Calculated properties

Cl3 F1 Rb2 V1(100) surface (space group Immm), d_slab = 10.5 Å by BEEF-vdW (remark: not the ground state) -> ionization energy 2.79 eV
Al2 O3(001) surface (space group P2₁/c), d_slab = 10.1 Å by TASK -> ionization energy 7.69 eV
As1 Cu1 O4 Pb1(001) surface (space group P1̄), d_slab = 15.0 Å by HISS+SOC -> ionization energy 7.76 eV
ordered Sr₀.₅Ca₀.₅O₂(010) surface (space group C2/m), d_slab = 4.7 Å by r2SCAN+D4 -> ionization energy 3.91 eV